First-principles data

luzonite AlAs<sub>4</sub>Ga<sub>3</sub> / r²SCAN's harmonic phonons / zero-point shift of the gap at a fixed lattice, with r2SCAN's phonons -43 meV / shift of the gap at 300 K at a fixed lattice, with r2SCAN's phonons -105 meV